Simulation summary

r²SCAN predicts that SnSiO$_4$ (Cmmm) has an a-axis lattice constant of 6.250 Å, a lattice parameter b of 6.422 Å and a unit cell dimension c of 2.945 Å. r²SCAN predicts that PtY$_3$Mg$_3$Si$_2$(10$\bar{1}$0) surface (P$\bar{6}$2m) (slab thickness = 12.4 Å) has a specific surface energy of 1.4 J m-2. r2SCAN+D3(BJ) predicts that a free-standing 2D crystal of SnGeBi$_4$Te$_8$ (Cm) (1 ML) has an energy of cleavage of 0.3 J m-2. r²SCAN predicts that Zn$_4$CoHf$_5$(110) surface (P4/mmm) (slab thickness = 9.1 Å) has a specific surface energy of 1.9 J m-2. PET-OMat-S (machine-learned potential) gives Al$_3$PtTa$_2$ (P6$_3$/mmc) a bulk modulus B of 174 GPa. GGA-PBEsol gives B$_\text{C}$ (site 3 of 3) in Nb$_5$TaC$_6$ (R32) (substituted fraction x = 1/12) a density of states within about 0.4 eV of the Fermi energy of 0.416 states/eV per atom. r2SCAN+D3(BJ) gives As$_2$OS$_2$ (P1) a formation enthalpy of -0.5 eV/atom. GGA-PBEsol predicts that the (100) surface of BaCu2Si (Pmmn) (4.2 Å film) has a specific surface energy of 1.0 J m-2.